DFT results

tetragonal NaTaO3 (P4/mbm) by DFT-PBEsol → energy relative to the Fd-3m structure -93.15 meV/atom
stishovite (SiO$_{2}$) by rigid-ion Morse (force field) → energy relative to the Fd-3m structure 184.9 meV/atom